Simulation summary

When the etch step *Ni + *F → NiF(g) (the Ni is an adatom, and takes F from the terrace) on Ni(111) with 1.2 F per nm² on its terrace (0.83 nm² cell) is calculated with rev-vdW-DF2//r2SCAN+rVV10 (remark: not checked against measurements; a higher saddle may lie on the way; the open-shell product is less sure), the maximum energy climb along the path through desorption, from any state to a later one is 3.16 eV.

When the ligand transfer F* + SnCl4 → Cl* + SnFCl3, which hands Cl to a top Zn atom (originally bonded to 5 F) on (110) surface of ZnF₂ (1.65 nm² cell) is calculated with ωB97M-V//r2SCAN+rVV10 (remark: r2SCAN+rVV10 missed its lab check on barriers; a higher saddle may lie on the way; the product has a lower form), the maximum energy climb along the path through desorption, from any state to a later one is 2.29 eV.

We ran rev-vdW-DF2//r2SCAN+rVV10 on the reaction O-H* + Ta(OEt)5 → O-Ta(OEt)4* + EtOH (first ligand exchange) on hydroxylated α-Al2O3(0001), with 15.3 bridging OH per nm² (1.37 nm² cell) (remark: r2SCAN+rVV10 missed its lab check on barriers; the path ends above the lowest product, and the step's own rise may be far lower) and found that its largest energy rise from any state to any later state along the reaction coordinate, including product desorption is 1.52 eV.

We ran RPBE//r2SCAN+rVV10 on the ligand transfer F* + SiHCl(CH3)2 → Cl* + SiHF(CH3)2, which hands Cl to a top Cd atom (originally bonded to 7 F) on (111) surface of CdF₂ (1.50 nm² cell) (remark: r2SCAN+rVV10 missed its lab check on barriers; a more strongly bound state lies off this path) and found that its maximum energy climb along the path through desorption, from any state to a later one is 0.93 eV.